| crystal | space group | system | theory | remark | ideal work of separation W_sep to create two unrelaxed surfaces [J/m2] | unrelaxed cleavage energy per broken bond [eV] |
|---|---|---|---|---|---|---|
| LiTaO₃ | R3c, #161 | mode I cleavage on (101̄1), LiNbO₃-type structure, corrugated cut with sides interlocking by 0.60 Å, O outermost on both sides | r2SCAN | not checked against measurements; may depend on the slab's thickness; this cut was chosen for its relaxed work, and a flat one may break fewer bonds | 6.02 | 1.17 |